DFT results

monoclinic gallia, Na-on-Ga substitution, Ga site with O coordination number 6 and average bond distance 2.00 Å, supercell moment 2 μB for charge +2, 1 μB for charge +1
functional: DD-r2SCAN + one-dimensional multiphonon theory with HSE06 coupling
remark: the host also self-traps holes; from an extrapolated curve; the repulsion is overstated; such values missed their lab check badly, and real capture can be far faster
σ$_p$(T = 300 K) for direct multiphonon capture of a hole at a defect of charge +1: 5.4e-20 cm²

ordered Hf$_{0.5}$Zr$_{0.5}$O$_2$ in Pc, Ga-on-Hf substitution next to an O-site vacancy, O site, CN = 2 Hf + 1 Zr, ⟨d⟩ = 2.11 Å, M = 1 μB (q = +2) and 0 μB (q = +1)
functional: DD-r2SCAN + one-dimensional multiphonon theory with HSE06 coupling
remark: the host also self-traps holes; from an extrapolated curve; such values missed their lab check badly, and real capture can be far faster
σ$_p$(T = 300 K) for direct multiphonon capture of a hole at a defect of charge +1: 9.2e-17 cm²

bixbyite indium sesquioxide, Zn-on-In substitution next to an In-site vacancy, In sites: CN = 6 to O, d$_{avg}$ = 2.18 Å, and CN = 6 to O, d$_{avg}$ = 2.19 Å, M = 3 μB (q = +1), 2 μB (q = 0)
functional: HSE06 + one-dimensional multiphonon theory
remark: the same atoms are lower as another defect; the spin is unsure; the carrier changes its orbital on the way; the host also self-traps holes; from an extrapolated curve; near or past the s-wave limit, so it only shows fast capture; such values missed their lab check badly, and real capture can be far faster
σ$_p$(T = 300 K) for direct multiphonon capture of a hole at a defect of charge 0: 1.3e-14 cm²
σ$_p$(T = 150 K) for direct multiphonon capture of a hole at a defect of charge 0: 2.1e-14 cm²
σ$_p$(T = 450 K) for direct multiphonon capture of a hole at a defect of charge 0: 8.9e-15 cm²
direct multiphonon hole capture coefficient at 300 K for the defect in charge state 0: 6.6e-08 cm³/s
activation energy of the hole capture cross section near 300 K for charge state 0: -0.02 eV

monoclinic hafnium dioxide, Nb-on-Hf substitution next to a Si-on-Hf substitution, spin-polarized, total moment 1 μB at charge state 0 and 2 μB at charge state -1, not the lowest-energy structure but a metastable one at charge state 0
functional: HSE06 + one-dimensional multiphonon theory
remark: such values missed their lab check badly, and real capture can be far faster
electron trapping cross-section at 300 K, direct multiphonon mechanism, trap charge 0 before capture: 4.7e-16 cm²
electron trapping cross-section at 150 K, direct multiphonon mechanism, trap charge 0 before capture: 5.2e-16 cm²
electron trapping cross-section at 450 K, direct multiphonon mechanism, trap charge 0 before capture: 5.1e-16 cm²
electron capture coefficient C$_n$ at 300 K by direct multiphonon capture, initial charge state 0: 4.4e-09 cm³/s
thermal activation energy of σ$_n$ near 300 K, electron capture at q = 0: 0.00 eV

tetragonal strontium titanium oxide, Os-on-Ti substitution, total magnetic moment 2 μB for q = 0 and 1 μB for q = -1
functional: DD-r2SCAN + one-dimensional multiphonon theory with HSE06 coupling
remark: the carrier changes its orbital on the way; depends on the cell's size; may include a distortion of the host itself; such values missed their lab check badly, and real capture can be far faster
electron trapping cross-section at 300 K, direct multiphonon mechanism, trap charge 0 before capture: 9e-15 cm²

diamond cubic Si in Fd-3m, C on Si's site next to C on Si's site, net spin 0 μB at charge 0 and 1 μB at charge -1
functional: DD-r2SCAN + one-dimensional multiphonon theory with HSE06 coupling
remark: the spin is unsure; may be a broken-symmetry spin state; the pair isn't bound at some charges; from an extrapolated curve; other routes probably dominate; such values missed their lab check badly, and real capture can be far faster
σ$_p$(T = 300 K) for direct multiphonon capture of a hole at a defect of charge -1: 2.2e-18 cm²

β-trisilicon tetranitride, C-on-Si substitution next to a N-site vacancy, N site in a shell of 3 Si, mean radius 1.74 Å, charge states 0 and -1 with net moments of 1 μB and 0 μB respectively, the 0 state being metastable
functional: HISS + one-dimensional multiphonon theory with HSE06 coupling
remark: such values missed their lab check badly, and real capture can be far faster
electron trapping cross-section at 300 K, direct multiphonon mechanism, trap charge 0 before capture: 1.6e-18 cm²

4H-carborundum, vanadium-on-Si substitution next to a C-site vacancy, hexagonal (h) C site and quasicubic (k) Si site, spin moment 1 μB (q = +2) and 2 μB (q = +1), metastable at q = +1
functional: HISS + one-dimensional multiphonon theory with HSE06 coupling
remark: from an extrapolated curve; such values missed their lab check badly, and real capture can be far faster
σ$_p$(T = 300 K) for direct multiphonon capture of a hole at a defect of charge +1: 8.2e-18 cm²

rutile stannic oxide, Hg-on-Sn substitution, total magnetic moment 1 μB for q = -1 and 0 μB for q = -2
functional: HISS + one-dimensional multiphonon theory with HSE06 coupling
remark: such values missed their lab check badly, and real capture can be far faster
electron trapping cross-section at 300 K, direct multiphonon mechanism, trap charge -1 before capture: 1.9e-18 cm²

monoclinic ZrO2 in P21/c, Fe on Zr's site, net spin 4 μB at charge 0 and 5 μB at charge -1
functional: HISS + one-dimensional multiphonon theory with HSE06 coupling
remark: the spin is unsure; the host also self-traps holes; near or past the s-wave limit, so it only shows fast capture; such values missed their lab check badly, and real capture can be far faster
σ$_p$(T = 300 K) for direct multiphonon capture of a hole at a defect of charge -1: 4e-14 cm²

quartz (silicon dioxide) in P3$_2$21, N-on-O substitution next to a Li interstitial, spin-polarized, total moment 1 μB at charge state -1 and 0 μB at charge state -2, not the lowest-energy structure but a metastable one at charge state -2
functional: DD-r2SCAN + one-dimensional multiphonon theory with HSE06 coupling
remark: one charge is never the lowest (negative U); the pair isn't bound at some charges; the repulsion is overstated; such values missed their lab check badly, and real capture can be far faster
electron trapping cross-section at 300 K, direct multiphonon mechanism, trap charge -1 before capture: 1.2e-20 cm²

wurtzite GaN in P63mc, S on N's site next to Sn on Ga's site, net spin 0 μB at charge +2 and 1 μB at charge +1, in a metastable form at charge +2
functional: HSE06 + one-dimensional multiphonon theory
remark: the pair isn't bound at some charges; from an extrapolated curve; near or past the s-wave limit, so it only shows fast capture; such values missed their lab check badly, and real capture can be far faster
electron trapping cross-section at 300 K, direct multiphonon mechanism, trap charge +2 before capture: 3.7e-13 cm²
electron trapping cross-section at 150 K, direct multiphonon mechanism, trap charge +2 before capture: 1.8e-13 cm²
electron trapping cross-section at 450 K, direct multiphonon mechanism, trap charge +2 before capture: 4.5e-13 cm²
electron capture coefficient C$_n$ at 300 K by direct multiphonon capture, initial charge state +2: 9.6e-06 cm³/s
thermal activation energy of σ$_n$ near 300 K, electron capture at q = +2: 0.02 eV